Task: estimate the LDA result for orthorhombic Al3Fe5 (space group Cmmm, #65).
Answer: softest optical mode frequency at q = 0 (negative if unstable) 148.6 cm⁻¹